Simulation summary

* CrB-type NiB: r2SCAN volumetric mass density 7.31 g/cc, energy relative to the most stable decomposition products 2 meV per atom, cohesive energy Ec 5.67 eV/atom, DOS at EF 0.26 per eV per atom [expt.: density 7.13 g/cm³ (CrB type)]
* Mg2Au3Ga (space group #164): r2SCAN volumetric mass density 11.43 g/cc, cohesive energy Ec 3.20 eV/atom, DOS at EF 0.25 per eV per atom
* Co (space group #225), spin-paired calculation: r2SCAN volumetric mass density 9.88 g/cc, cohesive energy Ec 4.20 eV/atom, DOS at EF 1.854 per eV per atom [expt.: Co (fcc, Fm-3m): density 8.8 g/cm³ (298 K), cohesive energy 440 kJ/mol (heat of atomization at 298 K)]
* ZnSeO4 (space group F-43m): r2SCAN volumetric mass density 2.55 g/cc, energy relative to the most stable decomposition products 137 meV per atom, cohesive energy Ec 3.46 eV/atom
* Sb8Te3 (space group #166): r2SCAN+D4 volumetric mass density 6.44 g/cc, energy relative to the most stable decomposition products 6 meV per atom, DOS at EF 0.05 per eV per atom
* K2Se3 (space group #36): r2SCAN volumetric mass density 3.38 g/cc, energy relative to the most stable decomposition products -30 meV per atom, cohesive energy Ec 2.81 eV/atom [expt.: density 3.31 g/cm³ (directly measured, not X-ray density)]
* CaAl2Si2-type BaCd2As2: r2SCAN+rVV10 volumetric mass density 6.25 g/cc, energy relative to the most stable decomposition products -87 meV per atom, cohesive energy Ec 3.00 eV/atom
* LiCl·H2O (space group #63): r2SCAN+rVV10 volumetric mass density 1.86 g/cc, energy relative to the most stable decomposition products -6 meV per atom, cohesive energy Ec 3.61 eV/atom [expt.: LiCl(H2O) (phase not stated): density 1.8 g/cm³]